First-principles data

compound	symmetry	system	theory	remark	formation energy with Fermi level in mid gap [eV]
rutile TiO2	P42/mnm	Ta on Ti's site, in the growth that favours it most	r2SCAN with HSE06 band edges	further charges may be stable	-1.27